First-principles data

Compound; Space group; Case; Theory; Result
HfCu4Al8; I4/mmm; interstitial H; r2SCAN; "binding energy of one added H atom -0.76 eV; volume that one added H atom takes up 3.0 Å³; change of the cell's net moment with one H atom added 0.00 μB"
TiCrO5(100) slab; Cc; ISPIN = 1; r2SCAN+rVV10; surface energy 0.6 J/m2